Computed values

With r²SCAN+D3(BJ)-ATM, we obtain for Li1 O3 V1 [Cm, monoclinic] an energy of formation of -2.5 eV/atom.
Calculations on Ca2 O3 Zn1 [C2/m, monoclinic] with optB88-vdW (remark: doubtful: it includes the strain energy of another functional's geometry) yield an energy of formation of -2.7 eV/atom.
Calculations on AgCuIn2Se4 [I-42m] with r2SCAN yield an energy of formation of -0.5 eV/atom.
Calculations on In3 Ti4 [P6/mmm, hexagonal] with r2SCAN yield an energy of formation of -0.1 eV/atom.
With MACE-MPA-0 (machine-learned potential), we obtain for Mg1 Pb3 S2 Se2 [R-3m, rhombohedral] an energy of formation of -0.7 eV/atom.
Calculations on In1 Ni2 Y1 [P63/mmc, hexagonal] with r2SCAN yield an energy of formation of -0.4 eV/atom.
With PBEsol, we obtain for Ba4As [Pm-3m] an energy of formation of -0.4 eV/atom.
With r2SCAN, we obtain for Hf1 Pd6 Sn1 [Fm-3m, cubic] an energy of formation of -0.7 eV/atom.
Calculations on S1 Se1 Zn2 [Pmn21, orthorhombic] with PBEsol yield an energy of formation of -0.7 eV/atom.
With r²SCAN+D4, we obtain for As2 Bi2 Ga1 In3 [Pmm2, orthorhombic] an energy of formation of -0.2 eV/atom.
With optB86b-vdW, we obtain for Au1 Ca1 La2 Sr1 [P4/mmm, tetragonal] (remark: doubtful: it includes the strain energy of another functional's geometry) an energy of formation of -0.2 eV/atom.
Calculations on H5 K1 Rb4 [R-3m, rhombohedral] with r2SCAN yield an energy of formation of -0.3 eV/atom.
Calculations on As1 La2 Te1 [R-3m, rhombohedral] with r2SCAN yield an energy of formation of -1.9 eV/atom.
Calculations on Y4GaAs5 [Imm2] with r2SCAN yield an energy of formation of -1.0 eV/atom.
Calculations on La2 Mg1 Sr1 [Pmm2, orthorhombic] with MS0 yield an energy of formation of 0.0 eV/atom.
With r2SCAN, we obtain for Al1 As1 In1 Sb1 [R3m, rhombohedral] an energy of formation of -0.3 eV/atom.
Calculations on YRu2Cu2C [P4/mmm] with PBEsol yield an energy of formation of -0.1 eV/atom.
With r2SCAN, we obtain for Ga1 In1 Nb1 [Cmcm, orthorhombic] an energy of formation of -0.2 eV/atom.
With PET-OMAD-S (machine-learned potential), we obtain for Ag1 As1 S4 Sn1 [Imma, orthorhombic] an energy of formation of -0.3 eV/atom.
With SevenNet-0 (machine-learned potential), we obtain for Cd1 Ni1 Pb1 Pt1 [F-43m, cubic] an energy of formation of 0.0 eV/atom.
Calculations on Ba2 Co1 Sn1 [R3m, rhombohedral] with r²SCAN+rVV10 yield an energy of formation of -0.2 eV/atom.
With optB88-vdW, we obtain for Ge1 In2 Te4 [R3m, rhombohedral] an energy of formation of -0.2 eV/atom.
Calculations on Co2 Mg1 O6 Sr3 [C2, monoclinic] with PBEsol (remark: not the ground state) yield an energy of formation of -2.0 eV/atom.
Calculations on Ba1 Cd2 Cu1 O4 [Amm2, orthorhombic] with MACE-MPA-0 (machine-learned potential) yield an energy of formation of -1.3 eV/atom.
With PBEsol, we obtain for Ge1 Li2 Pb1 S3 Se1 [Cm, monoclinic] an energy of formation of -0.8 eV/atom.
Calculations on F1 K2 Nb1 O3 [I4mm, tetragonal] with RPA@r²SCAN yield an energy of formation of -2.8 eV/atom.
Calculations on ZrSn2S2Se4 [P3m1] with rVV10 yield an energy of formation of -0.7 eV/atom.
With PBEsol, we obtain for As2 Bi1 Ge2 Mg2 P1 [C2, monoclinic] an energy of formation of -0.1 eV/atom.
With BEEF-vdW, we obtain for kesterite Cu2ZnGeSe4 an energy of formation of -0.4 eV/atom.
With PBEsol, we obtain for Bi1 Li1 Ru1 Zr1 [F-43m, cubic] an energy of formation of -0.4 eV/atom.
Calculations on TaGe2 [I4/mcm] with PET-OMat-S (machine-learned potential) yield an energy of formation of 0.0 eV/atom.
Calculations on Al4 Cu1 Ni5 [P4/mmm, tetragonal] with HSE06 (remark: doubtful: it includes the strain energy of another functional's geometry) yield an energy of formation of -0.6 eV/atom.